Calculations on the initial uptake of bis(ethylcyclopentadienyl)ruthenium with no inhibitor on bare Ru(0001) versus 4H-SiC(0001), with one H on each top Si atom (precursor at 10 Pa) with transition-state theory on rev-vdW-DF2//r2SCAN+rVV10 (no better than guessing on published processes) (remark: this method missed its lab check on sticking probabilities; first steps on ideal surfaces, not a film's selectivity; this approach missed its lab check on selectivity; uptake on H-terminated SiC is rough; uptake on Ru(0001) may be too high) yield a log10 of the uptake rate on Ru(0001) over that on H-terminated SiC (150 °C) of 37.3, a log10 of the uptake rate on Ru(0001) over that on H-terminated SiC (250 °C) of 31.0 and a log10 of the uptake rate on Ru(0001) over that on H-terminated SiC (350 °C) of 26.7.